crystal	symmetry	system	functional	remark	result
gaseous CuO2⁺	-	rearranged, cation of: copper dioxide	ωB97M-V//ωB97X-D3(BJ)	-	ground-state spin multiplicity 5
amorphous In-Ga-Zn oxide (In:Ga:Zn = 4:2:3)	-	O atom (neighbours Ga at 1.88 Å (which has 4 O), In at 2.05 Å (5 O), In at 2.06 Å (5 O); 2.43 Å from the defect) at an O vacancy (charge 0; the missing O was bonded to 3 In and 1 Zn; nearest metals Zn at 1.8 Å, In at 2.1 Å, In at 2.6 Å, In at 2.7 Å and Ga at 3.1 Å), 1 eV broadening, energy scale calibrated to ZnO's measured peak	LAK with a full core hole on r²SCAN geometries	such values missed their lab check; a learned potential made the glass	peak energy of the O K-edge absorption (5th of 5 peaks) 543.0 eV
pyridine adsorbed on hydroxylated anatase TiO2(001), with 4.7 terminal OH per nm²	-	molecular adsorption, coverage 0.78 nm⁻²	rev-vdW-DF2//r²SCAN+rVV10	not checked against measurements; the real surface's reconstruction is left out	adsorption energy (negative if bound) -0.86 eV
a-InZnO (In:Zn = 1:2)	-	O atom (bonded to 2 In and 2 Zn; 3.00 Å from the defect) at an O vacancy (charge +2; the missing O was bonded to 3 In and 2 Zn; nearest metals Zn at 2.2 Å, In at 2.4 Å, In at 2.4 Å, Zn at 2.4 Å and In at 2.6 Å)	LAK on r²SCAN geometries	such values missed their lab check; a learned potential made the glass	quadrupole coupling C_Q of ¹⁷O 1.39 MHz
CHNH₂ on the (111) surface of iridium	-	-	optB88-vdW//rev-vdW-DF2	the same calculation in rev-vdW-DF2 missed its lab check	formation energy (against CH4(g), NH3(g) and H2(g)) 0.29 eV
[Cu(C₂H₃N₃)(H₂O)₂]⁺ dissolved in water	-	T-shaped, singlet, ligand bound by 1 ring N, protonated at ring N; ligand, in any protonation state: 1,2,3-triazole	B3LYP-D4/C-PCM with no outer waters	-	O-H bond length of the most positive H 0.972 Å; zero-point energy 287.0 kJ/mol; coordination number of Cu 3
Pca2₁ ZrO₂ with 3.12% Mg on cation sites, compensated by vacancies on 1.56% of O sites	-	(111) film, in-plane biaxial strain -1%, a single quasi-random Zr₃₁MgO₆₃ configuration	r²SCAN+rVV10	-	volume per cation site 33.55 Å³; mean polar displacement of the anions from their fluorite sites 0.280 Å; mean in-plane stress (positive if tensile) -3.4 GPa
YRu4Sn6	I-42m	r2SCAN structure	PBEsol + Boltzmann transport with a constant mean free path	the same calculation in r2SCAN missed its lab check	ordinary weak-field Hall coefficient at 295 K (negative if electron-like) (field along a) 3.66 ×10⁻¹⁰ m³/C; ordinary weak-field Hall coefficient at 295 K (negative if electron-like) (field along c) 8.40 ×10⁻¹⁰ m³/C; ordinary weak-field Hall coefficient at 295 K (negative if electron-like) (averaged over directions) 5.24 ×10⁻¹⁰ m³/C